CsClF6 (#166), (11-20) face, 5.7 Å film; HSE06; calculated smallest direct gap: 4.591 eV
AcOBr (actinium oxybromide) (#129), (100) face, 10.7 Å film; HSE12; E_vac − E_VBM: 6.39 eV
Fe5B2 (#65), (100) face, 4.3 Å film; HSE06; net magnetic moment μ: 2.06 μ_B/atom
Zn6Ag5Au (#12), (100) face, 13.5 Å film; SG4; calculated band gap: 0.00 eV